crystal; symmetry; system; method; result
TiAl₅; P6₃22; -; r2SCAN; "density of electronic states g(E) within roughly 0.4 eV on either side of the Fermi level 0.490 states/eV per atom; electron spin polarization in an energy window around EF -20.06 %; maximum local spin moment 0.966 Bohr magnetons"
TiZr₂Ag; Cmmm; -; HSE06; "density of electronic states g(E) within roughly 0.4 eV on either side of the Fermi level 0.658 states/eV per atom; maximum phonon frequency at Γ (simulation cell) 246.3 cm⁻¹"
RuPt₅Al₆; C2/m; -; optB88-vdW; density of electronic states g(E) within roughly 0.4 eV on either side of the Fermi level 0.349 states/eV per atom
Pt₄S₂Se₅Te; P3m1; +0.5% biaxial strain in the (0001) plane; r2SCAN+rVV10; density of electronic states g(E) within roughly 0.4 eV on either side of the Fermi level 0.256 states/eV per atom